Computed values

Sr$_{4}$Pd$_{5}$As$_{5}$ (space group Cmcm) | r²SCAN | average QTAIM charge of Sr: 1.44 e | average QTAIM charge of Pd: -0.50 e | average QTAIM charge of As: -0.65 e
CaMn$_{5}$Cl$_{12}$ (space group C2/m) | r2SCAN+U+rVV10 | average QTAIM charge of Ca: 1.58 e | average QTAIM charge of Mn: 1.45 e | average QTAIM charge of Cl: -0.74 e
CuAg$_{2}$Au$_{9}$ (space group P4/mmm) | r²SCAN | N_3d(E$_{F}$) of Cu in states/(eV·Cu atom): 0.075 | N_4d(E$_{F}$) of Ag in states/(eV·Ag atom): 0.035 | N_5d(E$_{F}$) of Au in states/(eV·Au atom): 0.090
Rb$_{2}$PtAuO$_{4}$ (space group Amm2) | r²SCAN | electron effective mass m$_{n}$* (density of states): 13 m_e | conduction-band effective DOS at 300 K: 1.2e+21 cm⁻³ | ΔE to next CB (same spin): 0.00 eV | effective mass of holes: 23 m_e | m*$_{DOS}$,h: 12 m_e | effective density of states in the valence band at 300 K: 1e+21 cm⁻³
Ca4RuZn (space group C2/c) | r²SCAN | DOS at E$_{F}$: 0.71 per eV per atom
Ta5WRu4 (space group P4/mmm) | r²SCAN | volume magnetization μ$_{0M}$: 0.10 T | spin polarisation P(E$_{F}$): 48 %
Cs2NaRuCl6 (space group P-3m1) | r2SCAN+rVV10 shifted to the HSE06 gap | long-wavelength refractive index: 1.79 | ion-clamped dielectric constant: 3.22 | n at 589 nm: 1.91 | optical birefringence (λ → ∞): 0.031 | birefringence at 589 nm: 0.153 | photon energy hν at the 1 per micron onset of direct absorption: 2.15 eV
TaMnP (space group Pnma) | r²SCAN | Mn quadrupolar coupling magnitude: 15.3 MHz | highest pure quadrupole resonance frequency of manganese: 4.44 MHz | P-site V$_{zz}$: 1.34 ×10²¹ V/m² | asymmetry parameter of the electric field gradient at P: 0.88
Y$_{6}$Al$_{2}$Bi (space group Immm) | r²SCAN | 6p orbital population per Bi atom (occupied states): 3.7 | occupied Bi 6p band center relative to the Fermi level: -3.04 eV
PbS$_{2}$ (space group Pa-3) | r2SCAN+rVV10 shifted to the HSE06 gap | long-wavelength refractive index: 2.87 | ion-clamped dielectric constant: 8.26 | n at 589 nm: 3.58 | photon energy hν at the 1 per micron onset of direct absorption: 1.84 eV | computed E$_{onset}$ − E$_{g}$: 0.42 eV | photon energy hν at the 10 per micron onset of direct absorption: 2.05 eV
Ta$_{3}$W (space group Pm-3n) | r²SCAN | color coordinate L*: 81 | CIELAB red-green coordinate a*: -2 | b* value: 1 | metric chroma C*$_{ab}$: 3
Y$_{2}$WRu$_{5}$B$_{2}$ (space group P4/mbm) | r²SCAN | ΔH$_{f}$: -0.46 eV atom⁻¹